Simulation summary

Compound	Space group	System	Functional	Remark	Result
CuSi2P3	Imm2	at 3 GPa	SOGGA	-	mean atomic volume 17.1 Å^3/atom
V4GaGe	P4/mmm	+2% biaxial strain in the (001) plane, other dimensions held	r2SCAN	without LO-TO splitting	highest Γ-point phonon frequency 321 cm⁻¹